[HSE] regular Hf-O bond near the interface of orthorhombic Hf₀.₅Zr₀.₅O₂(100) on amorphous SiO₂, 0.2 Å into the orthorhombic Hf0.5Zr0.5O2 from interface 1, total charge 0, reaction: among the atoms of Hf-O + HF, a step that breaks Zr-O, Hf-O, Hf-O, Hf-O, Si-O and F-H and forms Zr-O, Hf-O, Hf-O, Si-F and O-H (remark: one path at one site in one model; an end point may not be fully relaxed; the path dips below its end; not checked against measurements): energy change from the isolated neutral site and gaseous HF to the final state = -0.31 eV